Computed values

When a sheet of MnBi2Te4 (two layers, parallel, Te over Bi) is calculated with vdW-DF-cx, the E_vac − E_VBM is 4.5 eV.

We ran PBE+D3(BJ) on a sheet of CdCl2 (two layers, parallel, Cl over Cd) and found that its E_vac − E_VBM is 8.0 eV.